{"compound": "Si-I", "system": "pair made of an In substitutional and Fe at an interstitial site, charge 0, spin 3/2, about C2v symmetry, nucleus: Si with 3 Si at 2.33 to 2.34 Å, 1 Fe at 2.45 Å and 1 In at 2.62 Å, 2.45 Å from the atom with the most spin, mean of 2 alike", "method": "DD-PBE0 on HSE06 geometries", "remark": "the isotropic part lacks core polarization", "isotropic hyperfine interaction with the ²⁹Si nucleus [MHz]": -0.78, "anisotropic ²⁹Si hyperfine constant b (A∥ = a + 2b) [MHz]": -2.79}